Computed values

| compound | space group | theory | Fermi-level DOS projected onto Ru 4d orbitals (per eV per Ru atom) | Fermi-level DOS projected onto Sn 5s orbitals (per eV per Sn atom) | Fermi-level DOS projected onto Sn 5p orbitals (per eV per Sn atom) |
|---|---|---|---|---|---|
| RuSn | Pm-3m, #221 | DFT (r2SCAN) | 0.25 | 0.036 | 0.028 |